[PET-OMat-S (machine-learned potential)] B2 TaRu (Pm-3m) (remark: without LO-TO splitting): ω_max(Γ) = 141 1/cm
[r2SCAN] L21 Ru₂FeSi: net spin moment = 1.02 μ_B/atom